{"compound": "Ta-decorated bcc Mo Σ11(113)[1-10] symmetric tilt GB", "system": "taking the place of molybdenum atoms, 3.04 solute atoms per square nanometre", "method": "r2SCAN", "nearest-neighbor Ta-Mo distance (shortest) [Å]": 2.68, "tantalum solute charge by Bader partitioning [e]": 0.83, "solute-induced expansion normal to the boundary (relative to the clean boundary) [Å]": 0.02}
{"compound": "clean TiN (100) facet", "system": "reaction MoO2Cl2 → MoO2Cl* + Cl* at a full inhibitor layer of hexanethiol (bound by HexSH → C6H13S* + ½ H2; 5.6 per nm²), supercell area 1.78 nm², p_gas = 10 Pa", "method": "transition-state theory on r2SCAN+rVV10", "remark": "not checked against measurements; from a constrained structure, not a true saddle; its electronic state is in doubt; the inhibitors move aside, over an unknown barrier; the top may be a constrained point on the way into the layer; with estimated vibrations", "log10(ν / s⁻¹) of the reaction out of the adsorbed state at 400 °C": 12.2, "base-10 logarithm of the unimolecular rate constant from the adsorbed state in s⁻¹ at 400 °C": -3.9}
{"compound": "clean Ru(0001) surface", "system": "reaction [C4H11O3P]* + Ru(tmm)(CO)3 → [C4H11O3P]Ru(tmm)(CO)2* + CO (Ru(tmm)(CO)3 = tricarbonyl(trimethylenemethane)ruthenium) at a full inhibitor layer of butylphosphonic acid (bound by BuPO3H2 → PC4H10O3* + ½ H2; 5.7 per nm²), less one molecule per cell,, in-plane cell area 1.57 nm²", "method": "rev-vdW-DF2//r2SCAN+rVV10", "remark": "not checked against measurements; from a constrained structure, not a true saddle; the reference layer relaxed to a lower form", "ETS relative to the separated reactants [eV]": 3.89, "activation energy Ea referenced to the adsorbed state [eV]": 4.25}
{"compound": "loss of H⁺ from [YCl(H2O)7]²⁺ to form [YCl(OH)(H2O)6]⁺ in aqueous solution", "method": "ωB97M-V/SMD//B3LYP-D4 with no outer waters and a literature proton hydration energy", "remark": "this method missed its lab check; the method's mean absolute error on like measurements is 4.1 log units", "acidity constant pK_a at 25 °C": 7.2, "standard reaction free energy ΔG° at 25 °C [kJ mol⁻¹]": 41.0}
{"compound": "the aqueous cleavage of the Si-C bond of Si(OH)3-CH2SiH3 (a cluster model of SiC or SiCO) by F⁻", "system": "6 further explicit waters, etchant at 1 mol/L, associative path", "method": "LC-ωPBE-D3(BJ)/SMD//B3LYP-D4", "remark": "this method missed its lab check; the change with temperature is unreliable", "log10 of the Eyring rate constant per bond (s⁻¹) at 80 °C and 1 M etchant": -10.2}
{"compound": "gaseous MoMe(CO)3⁺", "system": "singlet, cation of: tricarbonyl(methyl)molybdenum", "method": "ωB97X-D3(BJ)", "shortest Mo–C bond length (central atom to ligand) [Å]": 1.951, "longest Mo(center)–C(ligand) distance [Å]": 2.023, "minimum bond angle θ(C–Mo–C) [°]": 77, "maximum C-Mo-C angle [°]": 124}
{"compound": "isolated cesium atom on a free-standing hexagonal BN monolayer with a divacancy", "method": "r2SCAN+rVV10", "remark": "not checked against measurements", "energy barrier for passing through the monolayer from the landing site [eV]": 5.67}
{"compound": "gallium mononitride (GaN)", "system": "As_Ga defect, M_tot = 0 μ_B at q = +2, M_tot = 1 μ_B at q = +1", "method": "DD-r2SCAN", "remark": "one charge is never the lowest (negative U); such barriers missed their lab check, and real ones can be far lower", "classical barrier to hole trapping by the defect in charge state +1, from configuration-coordinate curves [eV]": 0.41}
{"compound": "intrinsic stacking fault (ISF) on the (111) plane of random zincblende Al0.25In0.75As", "system": "segregation-free", "method": "r2SCAN", "dilation normal to the fault plane [Å]": 0.022}
{"compound": "HCOOH adsorbed on β-Si3N4(0001) with 6.0 NH2 and 6.0 NH per nm²", "system": "coverage 0.67 per nm², intact", "method": "HSE06-D3//r2SCAN+rVV10", "remark": "not checked against measurements", "adsorption energy (negative if bound) [eV]": -0.74}
{"compound": "one B atom on free-standing monolayer h-BN with a divacancy", "method": "r2SCAN+rVV10", "remark": "r2SCAN+rVV10 missed the one such barrier measured; only between two bound sites, not for getting free; leaving the opening costs more; changing places with one of the sheet's atoms may be far easier", "energy barrier for passing through the sheet from the landing site [eV]": 0.01}
{"compound": "polar o-phase (Pca21) ZrO2 containing uncompensated O vacancies at a site concentration of 3.12%", "system": "(001) layer strained +2% along both in-plane axes, Zr32O62 cell, single ferroelectric domain, long axis labeled 1, polarized along axis 3 relative to the fluorite structure", "method": "LDA", "remark": "not checked against measurements", "C11 [GPa]": 321, "C22 [GPa]": 353, "C33 [GPa]": 286, "C23 [GPa]": 104, "C13 [GPa]": 95, "C12 [GPa]": 115}